Calculated properties

We ran r2SCAN+rVV10 on LiMnP in P4₂/mmc and found that its calculated lowest direct bandgap is 1.74 eV. When rubidium tetrachloropalladate (Rb₂PdCl₄) in P4/mmm is calculated with HSE06, the calculated lowest direct bandgap is 3.24 eV.